First-principles data

DFT-HSE06 predicts that TaIrGe in P-62m has a DOS within ~0.2 eV of E_F of 0.581 states/eV per atom.
DFT (LDA) predicts that nickel disulfide in P-3m1, No. 164 (remark: doubtful: it relaxed to a cell whose proportions differ from the given one's by over 8%) has a DOS within ~0.2 eV of E_F of 0.461 states/eV per atom and an average band velocity magnitude at E_F of 4.802 10⁵ m/s.